the reaction SiClN(C(CH3)(NCH(CH3)2))(CH(CH3)2)* → SiN(C(CH3)(NCH(CH3)2))(CH(CH3)2)* + Cl* on Co/Si-terminated CoSi2(110) / RPBE//rev-vdW-DF2 (remark: not checked against measurements) / reaction energy for separately adsorbed reactants and products -0.96 eV